## Al_Hf in the TiN(001)/m-HfO₂(010)/TiN(001) stack, 10.7 Å from the electrode's outer plane at interface 1, in the monoclinic HfO2, at a site bonded to 7 O, 9.4×10¹³ per cm²
r²SCAN results
remark: one site in one model; not checked against measurements
defect formation energy with E_F at the electrode's Fermi level, referenced to bulk fcc Al and hcp Hf: 1.64 eV